First-principles data

Calculations on a sheet of SnS with revPBE yield a hole mass (harmonic mean over directions) of 0.161 m_e.
Calculations on monoclinic Ti₃SiO₈ in C2/m, monoclinic with GGA-PBEsol yield a mean distance from the Ti site to its 6 nearest neighbours of 1.954 Å.